When C11b Cr2Al (I4/mmm, no. 139) (-1.6% (110) biaxial strain) is calculated with PBEsol+DMFT, the largest lasting moment of a d shell in the paramagnet is 0.251 μB, the largest instantaneous moment of a d shell is 1.939 μB and the mass enhancement of the quasiparticles is 1.324. We ran PBEsol+DMFT on La4Pd3O8 (I4/mmm, no. 139) and found that its largest lasting moment of a d shell in the paramagnet is 0.229 μB, its largest instantaneous moment of a d shell is 0.947 μB and its mass enhancement of the quasiparticles is 1.817. When ScMnNiRh (Pmmm) is calculated with PBEsol+DMFT, the largest lasting moment of a d shell in the paramagnet is 3.757 μB and the largest instantaneous moment of a d shell is 3.877 μB. We ran PBEsol+DMFT on Mn3Ir (Pm-3n) (remark: not the ground state) and found that its largest lasting moment of a d shell in the paramagnet is 3.621 μB and its largest instantaneous moment of a d shell is 3.777 μB. We ran PBEsol+DMFT on TiAl5 (R-3c, no. 167) and found that its largest lasting moment of a d shell in the paramagnet is 0.339 μB, its largest instantaneous moment of a d shell is 1.698 μB and its mass enhancement of the quasiparticles is 1.195. We ran PBEsol+DMFT on TiP (Fm-3m, no. 225) (fixed AlP cell) and found that its largest lasting moment of a d shell in the paramagnet is 0.140 μB, its largest instantaneous moment of a d shell is 1.606 μB and its mass enhancement of the quasiparticles is 1.197. When Sr2MnI6 (P-31m, no. 162) is calculated with PBEsol+DMFT, the largest lasting moment of a d shell in the paramagnet is 4.880 μB and the largest instantaneous moment of a d shell is 4.892 μB. When Zr2TiCu (P4/mmm, no. 123) is calculated with PBEsol+DMFT, the largest lasting moment of a d shell in the paramagnet is 0.103 μB, the largest instantaneous moment of a d shell is 1.640 μB and the mass enhancement of the quasiparticles is 1.045. When CoPdAs (F-43m, no. 216) is calculated with PBEsol+DMFT, the largest lasting moment of a d shell in the paramagnet is 0.324 μB, the largest instantaneous moment of a d shell is 1.482 μB and the mass enhancement of the quasiparticles is 1.499. We ran PBEsol+DMFT on Nb2Pt (I4/mcm, no. 140) (fixed Nb2Co cell) and found that its largest lasting moment of a d shell in the paramagnet is 0.113 μB, its largest instantaneous moment of a d shell is 1.728 μB and its mass enhancement of the quasiparticles is 1.094. When Hf3TiC2N2 (P4/mmm, no. 123) is calculated with PBEsol+DMFT, the largest lasting moment of a d shell in the paramagnet is 0.064 μB, the largest instantaneous moment of a d shell is 1.501 μB and the mass enhancement of the quasiparticles is 1.058. When Ti3Pt (Pm-3n) is calculated with PBEsol+DMFT, the largest lasting moment of a d shell in the paramagnet is 0.209 μB, the largest instantaneous moment of a d shell is 1.642 μB and the mass enhancement of the quasiparticles is 1.212. We ran PBEsol+DMFT on NbVAu2 (P4/mmm, no. 123) (+1.5% (110) biaxial strain) and found that its largest lasting moment of a d shell in the paramagnet is 0.874 μB, its largest instantaneous moment of a d shell is 2.121 μB and its mass enhancement of the quasiparticles is 1.544. When MgMnPt2 (Pmmm, no. 47) (+1.5% strain applied along the [110] axis) is calculated with PBEsol+DMFT, the largest lasting moment of a d shell in the paramagnet is 3.967 μB and the largest instantaneous moment of a d shell is 4.058 μB. When ScCo2Pb (Fm-3m, no. 225) is calculated with PBEsol+DMFT, the largest lasting moment of a d shell in the paramagnet is 0.512 μB, the largest instantaneous moment of a d shell is 1.431 μB and the mass enhancement of the quasiparticles is 2.092. When Y3Ru2In (P4/mmm, no. 123) (-1% (110) biaxial strain) is calculated with PBEsol+DMFT, the largest lasting moment of a d shell in the paramagnet is 0.067 μB, the largest instantaneous moment of a d shell is 1.454 μB and the mass enhancement of the quasiparticles is 1.075. When Cu2Co2PtNi (P4/mmm, no. 123) (-0.5% (001) biaxial strain) is calculated with PBEsol+DMFT, the largest lasting moment of a d shell in the paramagnet is 1.456 μB, the largest instantaneous moment of a d shell is 1.815 μB and the mass enhancement of the quasiparticles is 4.217. We ran PBEsol+DMFT on Ta2Ru3VN6 (P-6m2, no. 187) and found that its largest lasting moment of a d shell in the paramagnet is 0.239 μB, its largest instantaneous moment of a d shell is 1.690 μB and its mass enhancement of the quasiparticles is 1.169. We ran PBEsol+DMFT on ZrTi5O3 (P31m, no. 157) and found that its largest lasting moment of a d shell in the paramagnet is 0.073 μB, its largest instantaneous moment of a d shell is 1.576 μB and its mass enhancement of the quasiparticles is 1.195. We ran PBEsol+DMFT on CoCN2 (P63/mmc) and found that its largest lasting moment of a d shell in the paramagnet is 0.281 μB, its largest instantaneous moment of a d shell is 1.326 μB and its mass enhancement of the quasiparticles is 1.592. We ran PBEsol+DMFT on WV2 (Fd-3m, no. 227) (fixed TaV2 cell) and found that its largest lasting moment of a d shell in the paramagnet is 0.102 μB, its largest instantaneous moment of a d shell is 1.860 μB and its mass enhancement of the quasiparticles is 1.177. We ran PBEsol+DMFT on Hf3Co6Al2In (Immm, no. 71) and found that its largest lasting moment of a d shell in the paramagnet is 0.429 μB, its largest instantaneous moment of a d shell is 1.437 μB and its mass enhancement of the quasiparticles is 1.815. We ran PBEsol+DMFT on Gd2Ni2GeSi (P-6m2, no. 187) and found that its largest lasting moment of a d shell in the paramagnet is 0.109 μB, its largest instantaneous moment of a d shell is 1.016 μB and its mass enhancement of the quasiparticles is 1.194. When TaRhAl (Imma, no. 74) is calculated with PBEsol+DMFT, the largest lasting moment of a d shell in the paramagnet is 0.069 μB, the largest instantaneous moment of a d shell is 1.201 μB and the mass enhancement of the quasiparticles is 1.028. We ran PBEsol+DMFT on MoGeO2 (R-3m, no. 166) (-2% strain applied along the [11-20] axis) and found that its largest lasting moment of a d shell in the paramagnet is 0.101 μB, its largest instantaneous moment of a d shell is 1.631 μB and its mass enhancement of the quasiparticles is 1.122. We ran PBEsol+DMFT on VTaP2 (Imm2, no. 44) (fixed VMoP2 cell) and found that its largest lasting moment of a d shell in the paramagnet is 0.063 μB, its largest instantaneous moment of a d shell is 1.818 μB and its mass enhancement of the quasiparticles is 1.124. We ran PBEsol+DMFT on HfMoZrCN2 (Cmcm) (at 16 GPa) and found that its largest lasting moment of a d shell in the paramagnet is 0.424 μB, its largest instantaneous moment of a d shell is 1.750 μB and its mass enhancement of the quasiparticles is 1.294. When TiGeSi (F222, no. 22) is calculated with PBEsol+DMFT, the largest lasting moment of a d shell in the paramagnet is 0.064 μB, the largest instantaneous moment of a d shell is 1.635 μB and the mass enhancement of the quasiparticles is 1.106. We ran PBEsol+DMFT on L12 ZrRh3 (Pm-3m) and found that its largest lasting moment of a d shell in the paramagnet is 0.082 μB, its largest instantaneous moment of a d shell is 1.250 μB and its mass enhancement of the quasiparticles is 1.119. We ran PBEsol+DMFT on HfV2PtS8 (C2/m, no. 12) and found that its largest lasting moment of a d shell in the paramagnet is 0.836 μB, its largest instantaneous moment of a d shell is 1.886 μB and its mass enhancement of the quasiparticles is 1.985. We ran PBEsol+DMFT on HfZr2NbN4 (Pmm2, no. 25) and found that its largest lasting moment of a d shell in the paramagnet is 0.091 μB, its largest instantaneous moment of a d shell is 1.591 μB and its mass enhancement of the quasiparticles is 1.030. When MnAu4 (I4/m, no. 87) is calculated with PBEsol+DMFT, the largest lasting moment of a d shell in the paramagnet is 3.942 μB and the largest instantaneous moment of a d shell is 4.022 μB.